Compound  System  Theory  Remark  EA [eV]
MoW2S5Se  2D form  GGA-PBEsol  doubtful  4.2
chromium phosphorus tetrasulfide  2D form  DFT-LDA  -  5.0
MoWSe3Te  2D form, +1.5% uniaxial strain in its plane, at right angles to a shortest lattice vector, other dimensions held  RPBE  doubtful  3.9
indium triiodide  2D form  GGA-PBE  -  4.6
Bi3Tl2Pt4Br3  2D form, on the lattice of Pt4Tl2Bi3I3  vdW-DF-cx  doubtful  3.9
Sc3BiSeTe5  2D form  GGA-PBEsol  doubtful  4.3
BN  sheet  PW91  -  1.2
InSbS3  2D form, on the lattice of BiSbS3  AM05  -  4.5
Zn2NBr  2D form  PW91  doubtful  3.6
tungsten(IV) sulfide  2D form, -0.8% biaxial strain in its plane  HSE06@PBE  -  3.4
InB2N3  sheet  HSE  -  1.6
InBiBr6  2D form  GGA-PBE  -  4.1